Simulation summary

Compound & Space group & Functional & Lattice constant a [Å] & Lattice constant c [Å] & Density [g/cm³] & Mean distance to the nearest neighbour [Å] \\
\hline
MgZnO2 & P3m1 & PBE & 3.298 & 5.204 & 4.122 & 1.995 \\